First-principles data

## AgS2 (space group Cc)
sX-LDA results
calculated VBM–CBM gap: 2.34 eV

## tetragonal Cl8 Hf1 Th1 (space group #119)
DFT-r2SCAN results
remark: doubtful: two programs disagree under PBEsol
calculated VBM–CBM gap: 3.76 eV

## ZrMoC2 (space group P63/mmc)
DFT (LDA) results
calculated VBM–CBM gap: 0.00 eV

## rhombohedral Ba1 Mg1 O8 S2 (space group #148)
GW (G0W0@HSE06) results
calculated VBM–CBM gap: 9.64 eV

## trigonal Al4 Bi3 In2 P3 (space group #156), at the lattice parameters of In2Al4P3Sb3
DFT-HSE06 results
calculated VBM–CBM gap: 0.00 eV

## tetragonal S1 Se4 Sr5 (space group #139), under 1 GPa
DFT-HSE06 results
calculated VBM–CBM gap: 3.08 eV

## tetragonal Al3 Cu1 Ni1 Pt1 (space group #99)
DFT-HSE06 results
calculated VBM–CBM gap: 0.00 eV

## SrLaNO (space group R3m)
RS-DDH results
calculated VBM–CBM gap: 2.97 eV

## monoclinic Al4 As3 P1 (space group #12)
DFT-HSE06 results
calculated VBM–CBM gap: 0.00 eV

## CdBe4S2Se3 (space group Imm2), -1.5% uniaxial strain along [010]
DFT-HSE06 results
calculated VBM–CBM gap: 3.01 eV

## monoclinic Al1 Nb2 Ru6 Ti3 (space group #12)
WC results
calculated VBM–CBM gap: 0.00 eV

## cubic Hf3 Pb1 (space group #221)
revTPSS results
calculated VBM–CBM gap: 0.00 eV

## tetragonal Cu1 Ga5 Zr1 (space group #123)
DFT-HSE06 results
calculated VBM–CBM gap: 0.00 eV

## trigonal Hg1 Te1 (space group #154), shear strain of +3.6% between the [11-20] and [0001] directions
DFT (LDA) results
calculated VBM–CBM gap: 0.66 eV
observed: unstrained Hg1 Te1 (phase not stated): band gap 0.0 eV (zero-gap material)

## rhombohedral S6 Sb1 Sc1 Zn2 (space group #146)
HSE12 results
calculated VBM–CBM gap: 1.62 eV

## rhombohedral Al4 S1 Sb4 Zn1 (space group #160)
r2SCAN+D3(BJ)-ATM results
calculated VBM–CBM gap: 0.72 eV

## CaBi2TiO6 (space group R3)
DFT-r2SCAN results
calculated VBM–CBM gap: 3.34 eV

## orthorhombic Al1 As1 Ga1 Sb1 (space group #25), under 1.5 GPa
GLLB-SC results
calculated VBM–CBM gap: 0.51 eV

## YCu4Al (space group F-43m), on the lattice of ScCu4Al
DFT (LDA) results
calculated VBM–CBM gap: 0.00 eV

## ScZn3AlO6 (space group R3m)
GAM results
calculated VBM–CBM gap: 2.63 eV

## monoclinic Ag1 Au1 Pt2 (space group #10)
MS-PBEl results
calculated VBM–CBM gap: 0.00 eV

## tetragonal Au1 Ni2 Pt3 (space group #123), under 2.5 GPa
AM05 results
calculated VBM–CBM gap: 0.00 eV

## tetragonal Bi4 Hg1 Sn2 Zn1 (space group #82)
DFT-PBEsol results
calculated VBM–CBM gap: 0.00 eV

## HfCoZn (space group Cmcm), +0.75% uniaxial strain along [100]
HSE12s+SOC results
calculated VBM–CBM gap: 0.00 eV